DFT-PBEsol run on Y2InGaO6 in P-6m2, +2% uniaxial strain along [1-100] finished: m_h* (harmonic average over directions) = 1.128 mₑ, E_strain = 2.360 meV/atom, applied uniaxial stress (σ > 0 for tension) = 2.983 GPa
BLYP run on monoclinic ordered Ge₀.₅Si₀.₅O₂ in Cc, No. 9, +2% (100) biaxial strain (remark: doubtful) finished: m_h* (harmonic average over directions) = 8.876 mₑ
GLLB-SC run on SrSnS3 in R3m finished: m_h* (harmonic average over directions) = 1.367 mₑ
vdW-DF-cx run on rhombohedral K₅CuSb₂ in R-3m, No. 166, -2.4% (0001) biaxial strain (remark: doubtful) finished: m_h* (harmonic average over directions) = 1.123 mₑ